Simulation summary

GaAlN2 [P4/mmm], -1.6% biaxial strain in the (001) plane by WC -> atomic volume 9 Å3/atom
Ti2SrGeO6 [P4/mmm] by mBJ (remark: doubtful) -> electron effective mass 0.75 m0